Calculated properties

Formula; Symmetry; Case; Theory; Remark; Result
bare Ir(111); -; "C atom (in C5H7O2; bonded to O and 2 C; one of 2 alike) of the adsorbed product of the step Cu(acac)2 → Cu(acac)* + acac*, coverage 0.98 per nm²"; r2SCAN ΔSCF on r2SCAN+rVV10 geometries; "not checked against measurements; the product may have lower forms"; "C 1s BE shift from C with 4 bonded H neighbors in CH4 vapor (WF of the adsorbate-free surface added) 0.33 eV; C 1s binding-energy shift excluding final-state relaxation, with the pre-adsorption surface work function added (reference: C bonded to 4 H in gas-phase CH4) 5.22 eV; final-state (FS) term of the C 1s CLS (ref. C bound to 4 H in CH4 gas, adsorbate-free surface WF added) -4.89 eV"
β-ZrF4(100) with one extra ZrF4 unit; -; reaction Zr* + 4 F* + 2 Si(CH3)3(OCH3)(g) → ZrF2(OCH3)2(g) + 2 SiF(CH3)3(g) at the added Zr atom (originally bonded to 6 F), 1.54 nm² slab cell; r2SCAN+rVV10; this method missed its lab check on which materials etch; ΔE_rxn per atom removed (overall reaction) 1.78 eV
C_O with added H near the a-SiO2/a-InGaZnO4 interface; -; 6.7 Å into the a-InGaZnO4 from interface 2; HSE06; "one site in one model; one charge is only metastable; the glass itself may hold the carrier; the passivant doesn't stay bonded at the defect; a nearby site is lower; a lower state of another sort isn't counted; includes a wider rearrangement of the stack; an unsure charge correction; its depth differs with its charge; this method missed its lab check"; "(+7/+5) charge transition level above the a-InGaZnO4 VBM 2.79 eV; (+7/+3) charge transition level above the a-InGaZnO4 VBM 2.66 eV"
vitreous GeSe2; -; reaction Ge-Se + NH3 → Ge-NH2 + H-Se of one molecule with one Ge-Se bond, for one representative 2.4 Å Ge–Se bond, attacked Ge coordinated by 4 Se, leaving Se by 2 Ge, Ge–Se–Ge angle 101°; transition-state theory on r2SCAN+rVV10; "not checked against measurements; a learned potential made the glass; may be several orders of magnitude too high; the highest of 2 saddles; a higher saddle may lie on the way; no tunnelling or back reaction"; "log10 of the rate constant in s⁻¹ from the pre-reaction complex at 25 °C -3.1; lg r at 25 °C (reaction frequency r per bond in s⁻¹, gas uptake equilibrated at 1 bar) -18.4"
hexagonal MoS2; P63/mmc; 2H, uniaxial tensile stress along [0001]; r2SCAN+rVV10; -; "transverse strain perpendicular to the loading direction and to [2-1-10] at 11.3% tensile strain -0.1 %; transverse strain perpendicular to the loading direction and to [2-1-10] at 11.9% tensile strain -0.1 %; transverse strain perpendicular to the loading direction and to [2-1-10] at 12.5% tensile strain -0.1 %; transverse strain perpendicular to the loading direction and to [2-1-10] at 13.1% tensile strain -0.1 %; transverse strain perpendicular to the loading direction and to [2-1-10] at 13.8% tensile strain -0.1 %; transverse strain perpendicular to the loading direction and to [2-1-10] at 15% tensile strain -0.1 %"
As solute at the Cu(111)∥bcc-Ta(110) CSL interface; -; ground-state site, 1 solute atom / 0.78 nm², 14:10 surface-cell match, in-plane rotation 10.2°, strain in Ta 3.1% and -2.7%; r²SCAN; an idealized interface, with no sites tried inside the Ta; "solute-to-nearest-Cu distance for the As solute 2.44 Å; solute-to-nearest-Ta distance for the As solute 2.63 Å; atoms-in-molecules (AIM) charge of the As solute atom -0.70 e; site volume of the As solute from Voronoi tessellation 13.6 Å³"
interstitial Ga near the interface of amorphous HfO2 on amorphous In3GaZn2O8; -; 3.5 Å into the amorphous HfO2 from interface 1, bonded to 5 O at charge +3, bonded to 1 Hf + 3 O at charge +1; TASK; "one site in one model; not converged with the cell's size; the same calculation in HSE06 missed its lab check"; effective correlation energy U_eff at charge state +2 -0.98 eV
gaseous Hf(MeCp)(NMe2)2; -; name: bis(dimethylamido)(methylcyclopentadienyl)hafnium; G0W0@ωB97X-D3(BJ)//ωB97X-D3(BJ); not checked against measurements; "binding energy of occupied level 25 counted down from the HOMO, degenerate levels counted once 38.8 eV; binding energy of occupied level 26 counted down from the HOMO, degenerate levels counted once 39.1 eV"
wurtzite-type ZnO with manganese substituted on 4.17% of the cation sites; -; σ = 0, Zn46Mn2O48 SQS (one configuration), lowest path found for P reversal of 48 f.u., no constraint on the path; LDA; not checked against measurements; transition-state energy for polarization switching, relative to the initial polar state 64.7 meV per formula unit
4H-SiC; P63mc; C on Si's site next to Cl on C's site, on the hexagonal site of C and the quasi-cubic site of Si, net spin 1 μB at charge +2 and 0 μB at charge +1, in a metastable form at charge +2; HSE06; -; "(2+/+) level relative to the valence band maximum 1.98 eV; (2+/+) level's depth below the conduction band minimum 1.16 eV"
MgO; -; Cr_Mg center, charge +2, spin 1, about C2h symmetry, nucleus: Cr with 6 O at 1.92 to 1.99 Å, part of the defect and with the most spin; DD-PBE0 on HSE06 geometries; "transition-metal guests' couplings missed their lab check; the orbital term is left out, and may be large"; "A_iso(⁵³Cr) 29.4 MHz; axial part (A∥ − A_iso)/2 of the ⁵³Cr hyperfine tensor -14.0 MHz"
SnS-type single-layer SnSiSSe (top sublayer Si + Se, bottom sublayer Sn + S); -; zero polar displacement, variable-cell relaxed; LDA; not checked against measurements; energy relative to the polar phase 36.80 meV per 4-atom cell